Simulation summary

transition-state theory on RPBE//r2SCAN+rVV10 gives the reaction Si2H6(g) → Si2H5* + H* (dissociative adsorption) at facing atoms of two dimer rows (bare Si and bare Si) on clean Si(001)-(2×1) surface (lateral cell area of 2.36 nm²) (remark: r2SCAN+rVV10 missed its lab check on barriers; a state with two lone dangling bonds may have a lower, spin-polarized form; the saddle may be that of another motion) a log rate (base 10, s⁻¹ per free site) with the gas at 1 Torr as the initial state, at 600 °C of -0.4, a log rate (base 10, s⁻¹ per free site) with the gas at 1 Torr as the initial state, at 800 °C of 0.0 and a log rate (base 10, s⁻¹ per free site) with the gas at 1 Torr as the initial state, at 1000 °C of 0.4.
transition-state theory on ωB97M-V//r2SCAN+rVV10 predicts that the etch step (*O)2SiF(OH) + HF(g) → (*O)2SiF2 + H2O(g) (HF replacing OH) on OH-covered amorphous SiO$_2$ (4.1 nm⁻²) (initial bond lengths at one Si site: Si–F 1.59 Å, Si–O 1.59, 1.61, 1.63 Å, cell area 1.45 nm²) (remark: r2SCAN+rVV10 missed its lab check on barriers; one patch of a glass that a learned potential made; one site of one small amorphous model; the reference surface relaxed to a lower form; the surface is metastable, as it has a lower form) has a lg(r/s⁻¹) per free surface site at 25 °C, starting from the gas at a pressure of 1 Torr of -6.0, a lg(r/s⁻¹) per free surface site at 250 °C, starting from the gas at a pressure of 1 Torr of -2.5, a lg(r/s⁻¹) per free surface site at 600 °C, starting from the gas at a pressure of 1 Torr of -0.6, a log10(k/s⁻¹) from the adsorbed state at 25 °C of -3.4, a log10(k/s⁻¹) from the adsorbed state at 250 °C of 3.2 and a log10(k/s⁻¹) from the adsorbed state at 600 °C of 6.6.